Within r2SCAN+rVV10, amorphous tantalum lanthanum oxide (La/(Ta+La) = 0.11) (remark: a learned potential made the glass; this method failed its lab check; its conductivities tend to be low) is found to have a κAF at 300 K of 0.636 W/mK and a thermal diffusivity D at T = 300 K of 0.297 mm²/s.